[ωB97M-V//ωB97X-D3(BJ)] the gas-phase dissociation Rh(CO)2(NO)⁻ → Rh(CO)(NO)⁻ + CO (remark: not checked against measurements; spin-contaminated): dissociation energy at 0 K = 1.76 eV
[LAK + Boltzmann transport with a constant mean free path] SrAu2Si2 (I4/mmm), r2SCAN structure (remark: not checked against measurements): transverse orbital magnetoresistance Δρ/ρ (averaged over three axes, with field times mean free path at 100 T nm) = 0.80 %, transverse orbital magnetoresistance Δρ/ρ (averaged over three axes, with field times mean free path at 1000 T nm) = 25 %, longitudinal orbital magnetoresistance Δρ/ρ (averaged over three axes, with field times mean free path at 100 T nm) = 0.27 %, longitudinal orbital magnetoresistance Δρ/ρ (averaged over three axes, with field times mean free path at 1000 T nm) = 9.8 %
[DFT-r2SCAN] Zn at the Σ17 (410)[001] symmetric tilt grain boundary in fcc Cu, one solute atom per 0.79 nm² (remark: not checked against measurements): free-surface segregation energy from a substitutional site in bulk Cu (negative if bound) (solute at its most stable site on either fracture surface) = -0.33 eV
[a mean-field microkinetic model on r2SCAN+rVV10//rev-vdW-DF2 (worse than guessing on published processes)] thermal ALD of NiAl on Al/Ni-terminated NiAl(110) from Ni(iPr-dad)2, then Al(CH3CH(CH2)CH3)3, doses: 10 Pa for 2 s then 100 Pa for 10 s, with 5 s purges, iPr-dad: 1,4-diisopropyl-1,4-diazabutadiene (remark: this model missed its lab check; the model has no sink for the precursor's carbon, so any that stays limits growth; no growth of NiAl, with solid C favoured; that may be false, as this functional puts deposition too far uphill): net Al growth per cycle (100 °C) = 0.00 atoms/nm², net Ni growth per cycle (100 °C) = 0.00 atoms/nm², net Al growth per cycle (200 °C) = 0.00 atoms/nm², net Ni growth per cycle (200 °C) = 0.00 atoms/nm², net Al growth per cycle (300 °C) = 0.00 atoms/nm², net Ni growth per cycle (300 °C) = 0.00 atoms/nm²
[r2SCAN on r2SCAN+rVV10 geometries] amorphous carbon-doped silicon oxide (SiCOH) with a methyl/Si molar ratio of one third (represented by Si₃₀C₁₀O₅₅H₃₀), one Cl2 molecule, diffusion bottleneck in a single cell, its center 1.67 Å from the closest atom of the guest-free glass, closest contact d(Cl–H) = 2.56 Å (remark: not checked against measurements; the glass is a bond-switching model; the top is approximate, as no saddle converged): barrier to permeation (highest point of the easiest path through the glass, relative to the free gas) = 0.21 eV, barrier to diffusion (highest point of the easiest path through the glass, relative to the lowest site) = 0.38 eV
[LAK on r2SCAN geometries] a-InGaZnO₄, In atom (bonded to 5 O and 1 H; to 5 O without the defect; 2.08 Å from the defect) at interstitial H (charge -1; as H on metal; nearest metals In at 2.1 Å, In at 2.1 Å, Zn at 2.7 Å, Ga at 2.7 Å and In at 2.7 Å) (remark: such values missed their lab check, which had only other elements; a learned potential made the glass; usually not the lowest form at this charge; the sign means little, as η is near 1): quadrupole coupling C_Q of ¹¹⁵In = -186 MHz
[PBEsol on r2SCAN+rVV10 geometries] freestanding (1̄11)-oriented monoclinic HfO₂ (P21/c) thin film with a thickness of 6 cation layers, bare, doped with 1 La for Hf and 1 F for O per 44 Å² cell, dopants in the second cation layer (remark: the same calculation in r2SCAN+rVV10 missed its lab check): segregation energy from the film's middle (negative if favorable) = -0.110 eV per La
[DFT-r2SCAN] a-In–Ga–Zn–O with cation ratio In:Ga:Zn = 5:1:3, O atom (bonded to 2 In and 2 Zn; 2.93 Å from the defect) at interstitial H (charge +1; as a hydroxyl; nearest metals Zn at 2.3 Å, In at 2.6 Å, In at 2.7 Å, In at 2.8 Å and In at 2.9 Å) (remark: such values missed their lab check; a learned potential made the glass): quadrupole coupling C_Q of ¹⁷O = 0.98 MHz, field-gradient asymmetry η = 0.88